{"compound": "monoclinic CaIrZnGa", "space_group": "C2/m", "method": "r2SCAN", "main component V_zz of the EFG tensor at Ir [×10²¹ V/m²]": -13.9, "η of the EFG at Ir": 0.43}
{"compound": "La3Mg3Ir2Pt", "space_group": "P-62m", "method": "r2SCAN", "main component V_zz of the EFG tensor at Pt [×10²¹ V/m²]": 8.22, "η of the EFG at Pt": 0.00}
{"compound": "CaNiIrGa2", "space_group": "I-4m2", "method": "r2SCAN", "main component V_zz of the EFG tensor at Ir [×10²¹ V/m²]": 2.80, "η of the EFG at Ir": 0.00, "Ir quadrupolar coupling magnitude [MHz]": 55.3, "highest-frequency Ir NQR line [MHz]": 27.7}
{"compound": "tetragonal Ni5Pt4Au", "space_group": "P4/mmm", "method": "r2SCAN", "main component V_zz of the EFG tensor at Au [×10²¹ V/m²]": 6.83, "η of the EFG at Au": 0.00, "Au quadrupolar coupling magnitude [MHz]": 90.3, "highest-frequency Au NQR line [MHz]": 45.1}
{"compound": "tetragonal SrMg2PtSn", "space_group": "I4mm", "method": "r2SCAN", "main component V_zz of the EFG tensor at Pt [×10²¹ V/m²]": -12.7, "η of the EFG at Pt": 0.00}
{"compound": "orthorhombic SrPtGa", "space_group": "Pnma", "method": "r2SCAN", "main component V_zz of the EFG tensor at Pt [×10²¹ V/m²]": 16.5, "η of the EFG at Pt": 0.06}
{"compound": "rhombohedral Y2Pt2Zn15", "space_group": "R-3m", "method": "r2SCAN", "main component V_zz of the EFG tensor at Pt [×10²¹ V/m²]": 3.82, "η of the EFG at Pt": 0.00}
{"compound": "triclinic AuGeF6", "space_group": "P-1", "method": "r2SCAN+rVV10", "main component V_zz of the EFG tensor at Au [×10²¹ V/m²]": -27.9, "η of the EFG at Au": 0.20, "Au quadrupolar coupling magnitude [MHz]": 369, "highest-frequency Au NQR line [MHz]": 186}